Computed values

| Crystal | Space group | Method | Formation energy [eV per atom] |
|---|---|---|---|
| Ra3Pt2 | R-3m | DFT-r2SCAN | -0.66 |
| tetragonal PdCuH | P4/mmm, #123 | DFT-PBEsol | -0.08 |
| tetragonal Ni5InGe | P4/mmm, #123 | DFT-r2SCAN | -0.09 |
| hexagonal NdScNiAs2 | P6_3mc, #186 | DFT-r2SCAN | -1.39 |
| Li2RuONCl5 | Pmn21 | DFT-r2SCAN | -1.20 |
| hexagonal Mo2P3 | P-6m2, #187 | DFT-r2SCAN | -0.61 |
| monoclinic CuNbTe2 | P2_1/m, #11 | r2SCAN+rVV10 | -0.41 |
| rhombohedral C3H3O3N3 | R32, #155 | optB86b-vdW | -0.69 |
| rhombohedral CaLaO(BO3) | R3, #146 | DFT-r2SCAN | -3.28 |
| rhombohedral Ga7Zr3N10 | R3m, #160 | DFT-r2SCAN | -0.95 |
| monoclinic Rb3PbF7 | Cm, #8 | r2SCAN+rVV10 | -2.70 |
| hexagonal WMo2Te6 | P-6m2, #187 | optB88-vdW | -0.14 |